Relaxed structures from a DFT study of the reaction SiHCl3* → SiHCl2* + Cl* on Si-terminated tetragonal WSi2(112) precovered with 4.0 N(CH3)2 per nm²

They can include metastable forms and reference structures, such as a clean host or a free molecule. Learned potentials proposed many of the starting structures, and made any amorphous part.

A slab (C10H30N5Si60W24), relaxed in rev-vdW-DF2 with the first 48 atoms held:
129
Lattice="12.8777 0 0 -3.2607 9.6582 0 0 0 30" pbc="T T F"
Si 3.079 3.092 6
Si 9.518 3.092 6
Si -0.154 6.311 6
Si 6.285 6.311 6
Si 3.051 9.531 6
Si 9.49 9.531 6
Si 5.51 2.3 6.67
Si 11.949 2.3 6.67
Si 2.276 5.519 6.67
Si 8.715 5.519 6.67
Si -0.957 8.739 6.67
Si 5.482 8.739 6.67
W 1.479 1.485 7.321
W 7.918 1.485 7.321
W 4.685 4.705 7.321
W 11.124 4.705 7.321
W 1.451 7.924 7.321
W 7.89 7.924 7.321
Si 3.887 0.671 7.973
Si 10.326 0.671 7.973
Si 0.654 3.89 7.973
Si 7.093 3.89 7.973
Si 3.86 7.109 7.973
Si 10.299 7.109 7.973
Si 3.085 3.098 8.643
Si 9.524 3.098 8.643
Si -0.148 6.317 8.643
Si 6.29 6.317 8.643
Si 3.057 9.537 8.643
Si 9.496 9.537 8.643
W 5.493 2.283 9.294
W 11.932 2.283 9.294
W 2.26 5.503 9.294
W 8.699 5.503 9.294
W -0.973 8.722 9.294
W 5.465 8.722 9.294
Si 1.462 1.468 9.946
Si 7.901 1.468 9.946
Si 4.668 4.688 9.946
Si 11.107 4.688 9.946
Si 1.435 7.907 9.946
Si 7.874 7.907 9.946
Si 3.893 0.676 10.616
Si 10.332 0.676 10.616
Si 0.66 3.896 10.616
Si 7.099 3.896 10.616
Si 3.866 7.115 10.616
Si 10.304 7.115 10.616
W 3.078 3.097 11.246
W 9.524 3.097 11.265
W -0.148 6.314 11.255
W 6.284 6.319 11.272
W 3.055 9.529 11.255
W 9.495 9.536 11.262
Si 5.52 2.302 11.877
Si 11.939 2.3 11.88
Si 2.281 5.521 11.868
Si 8.71 5.524 11.89
Si -0.95 8.731 11.88
Si 5.474 8.748 11.888
Si 1.455 1.461 12.759
Si 7.885 1.45 12.826
Si 4.661 4.683 12.78
Si 11.105 4.678 12.769
Si 1.413 7.907 12.78
Si 7.878 7.899 12.787
W 3.909 0.706 13.137
W 7.103 3.903 13.149
W 10.325 7.128 13.146
W 10.357 0.694 13.169
W 0.675 3.909 13.161
W 3.88 7.137 13.167
Si 3.038 3.061 13.833
Si 9.484 3.047 13.865
Si -0.218 6.285 13.873
Si 6.291 6.27 13.877
Si 3.003 9.502 13.864
Si 9.477 9.475 13.865
Si 2.275 5.59 14.331
Si 12.102 2.264 14.514
Si 5.468 2.442 14.511
Si 8.922 5.432 14.529
Si 5.627 8.718 14.519
Si -0.933 8.888 14.492
N -0.675 2.209 16.249
N 5.288 2.574 16.236
N -0.793 8.697 16.227
H 1.296 9.012 16.212
H 8.789 1.204 16.297
N 8.885 5.439 16.282
N 5.378 8.755 16.256
H 3.451 1.536 16.381
H 7.011 3.767 16.389
H 0.536 3.927 16.362
H 7.794 7.249 16.378
H 11.081 0.434 16.455
H 10.11 3.736 16.508
H 4.98 6.695 16.497
H 10.072 8.19 16.537
H 0.794 7.394 16.783
C 0.531 8.474 16.791
C 8.317 0.385 16.861
H 7.221 0.565 16.862
C 4.119 2.161 16.99
C 0.145 3.133 17.014
C 6.186 3.402 17.017
C 8.133 6.429 17.03
H -1.653 6.907 16.989
C 4.732 7.66 16.961
H 3.625 7.759 16.954
C -1.82 8.005 16.98
C 11.645 1.149 17.07
C 9.564 4.471 17.119
H 3.548 3.046 17.338
H 5.65 4.28 17.432
H 1.002 2.608 17.479
H 7.237 5.983 17.505
H 12.45 0.602 17.598
H 10.963 1.563 17.838
H -0.445 3.602 17.825
H 8.857 3.924 17.774
H 10.303 4.97 17.779
H 8.749 6.867 17.838
H 0.568 8.824 17.838
H 8.674 0.422 17.907
H 4.414 1.582 17.886
H 6.606 2.837 17.872
H 5.067 7.641 18.015
H -1.83 8.361 18.028
